Calculations on the N_S defect (site 2 of 4) in Hf2S2SeTe [P1] (substituted fraction x = 1/8) with r²SCAN+D3(BJ) yield a mean density of states in a window of roughly ±0.4 eV centred on EF of 0.217 states/eV per atom. Calculations on Nb2S6Se4Sn3 [Cm] with HISS yield a computed band gap of 0.53 eV. Calculations on GeF2 (germanium difluoride) [P212121] with r²SCAN+rVV10 yield a computed max. energy gap near EF of 4.426 eV and a computed HOMO-LUMO energy gap ΔEHL of 4.426 eV. With r²SCAN, we obtain for the (11-20) surface of Nb4AlSiC2 [P-6m2] (4.7 Å film) a work function φ of 3.85 eV.